Calculated properties

Compound; Space group; Method; Result
triclinic C20H20S2; #2; r2SCAN+rVV10; "mean Bader basin volume (C) 9.8 Å³; mean Bader basin volume (H) 7.2 Å³; mean Bader basin volume (S) 25.0 Å³"
CsSc5S8; C2/m; DFT (r2SCAN); "mean Bader basin volume (Cs) 35.9 Å³; mean Bader basin volume (Sc) 10.1 Å³; mean Bader basin volume (S) 29.7 Å³"
monoclinic Sc2OI3; #12; r2SCAN+rVV10; "mean Bader basin volume (Sc) 11.8 Å³; mean Bader basin volume (O) 13.1 Å³; mean Bader basin volume (I) 45.5 Å³"
rhombohedral NbS2 (niobium sulfide); #166; r2SCAN+rVV10; "mean Bader basin volume (Nb) 12.1 Å³; mean Bader basin volume (S) 23.9 Å³"
tetragonal intermetallic CaAg2Au2; #139; DFT (r2SCAN); "mean Bader basin volume (Ca) 14.1 Å³; mean Bader basin volume (Ag) 19.4 Å³; mean Bader basin volume (Au) 26.8 Å³"
rhombohedral Ti2GeN; #166; DFT (r2SCAN); "mean Bader basin volume (Ti) 9.5 Å³; mean Bader basin volume (Ge) 21.3 Å³; mean Bader basin volume (N) 11.5 Å³"
MnPtCu2; P4/mmm; DFT (r2SCAN); "mean Bader basin volume (Mn) 10.5 Å³; mean Bader basin volume (Pt) 19.1 Å³; mean Bader basin volume (Cu) 11.7 Å³"
monoclinic Ba2CoO6H6; #14; r2SCAN+U; "mean Bader basin volume (Ba) 22.9 Å³; mean Bader basin volume (Co) 9.7 Å³; mean Bader basin volume (O) 15.0 Å³; mean Bader basin volume (H) 2.4 Å³"
rhombohedral CaSc2HfS6 (calcium scandium hafnium sulfide); #146; DFT (r2SCAN); "mean Bader basin volume (Ca) 13.5 Å³; mean Bader basin volume (Sc) 10.3 Å³; mean Bader basin volume (Hf) 12.5 Å³; mean Bader basin volume (S) 29.3 Å³"
tetragonal Ce2CaPN5; #140; DFT (r2SCAN); "mean Bader basin volume (Ca) 12.4 Å³; mean Bader basin volume (Ce) 15.6 Å³; mean Bader basin volume (P) 3.6 Å³; mean Bader basin volume (N) 14.0 Å³"
tetragonal ZnPaMo2O8 (zinc protactinium molybdenum oxide); #82; r2SCAN+U; "mean Bader basin volume (Zn) 8.8 Å³; mean Bader basin volume (Pa) 14.6 Å³; mean Bader basin volume (Mo) 10.5 Å³; mean Bader basin volume (O) 11.4 Å³"
orthorhombic Ba2Cu2O5 (barium copper oxide); #33; DFT (r2SCAN); "mean Bader basin volume (Ba) 25.8 Å³; mean Bader basin volume (Cu) 11.8 Å³; mean Bader basin volume (O) 15.4 Å³"
HoZrSb; I4/mmm; r2SCAN+rVV10; "mean Bader basin volume (Ho) 18.8 Å³; mean Bader basin volume (Zr) 20.0 Å³; mean Bader basin volume (Sb) 35.3 Å³"
orthorhombic La2IrGe3 (lanthanum iridium germanide); #69; DFT (r2SCAN); "mean Bader basin volume (La) 22.2 Å³; mean Bader basin volume (Ir) 26.8 Å³; mean Bader basin volume (Ge) 22.3 Å³"
tetragonal intermetallic La2NiAl7; #109; DFT (r2SCAN); "mean Bader basin volume (La) 23.1 Å³; mean Bader basin volume (Ni) 27.4 Å³; mean Bader basin volume (Al) 18.3 Å³"
trigonal InLaTeO6; #149; DFT (r2SCAN); "mean Bader basin volume (La) 19.6 Å³; mean Bader basin volume (In) 11.8 Å³; mean Bader basin volume (Te) 8.5 Å³; mean Bader basin volume (O) 15.0 Å³"
Hg3UTe2Br6; C2/m; r2SCAN+U; "mean Bader basin volume (Hg) 30.1 Å³; mean Bader basin volume (U) 20.1 Å³; mean Bader basin volume (Te) 36.2 Å³; mean Bader basin volume (Br) 39.1 Å³"
hexagonal Nb2Ni3Ge (niobium nickel germanide); #194; DFT (r2SCAN); "mean Bader basin volume (Nb) 14.3 Å³; mean Bader basin volume (Ni) 12.2 Å³; mean Bader basin volume (Ge) 14.4 Å³"
rhombohedral ZnB9N; #166; DFT (r2SCAN); "mean Bader basin volume (Zn) 10.8 Å³; mean Bader basin volume (B) 7.0 Å³; mean Bader basin volume (N) 12.0 Å³"
hexagonal ScPdAs (scandium palladium arsenide); #189; DFT (r2SCAN); "mean Bader basin volume (Sc) 11.0 Å³; mean Bader basin volume (Pd) 19.3 Å³; mean Bader basin volume (As) 21.1 Å³"
Zr4Ir2N; Fd-3m; DFT (r2SCAN); "mean Bader basin volume (Zr) 13.6 Å³; mean Bader basin volume (Ir) 26.5 Å³; mean Bader basin volume (N) 12.5 Å³"
orthorhombic intermetallic Ti8Ir7Al15; #44; DFT (r2SCAN); "mean Bader basin volume (Ti) 10.9 Å³; mean Bader basin volume (Ir) 34.8 Å³; mean Bader basin volume (Al) 8.0 Å³"
monoclinic Ca4SiBr4; #12; r2SCAN+rVV10; "mean Bader basin volume (Ca) 14.8 Å³; mean Bader basin volume (Si) 44.6 Å³; mean Bader basin volume (Br) 41.0 Å³"
monoclinic C6H6BrNO2; #14; r2SCAN+rVV10; "mean Bader basin volume (C) 9.3 Å³; mean Bader basin volume (H) 4.4 Å³; mean Bader basin volume (O) 16.6 Å³; mean Bader basin volume (N) 13.7 Å³; mean Bader basin volume (Br) 40.7 Å³"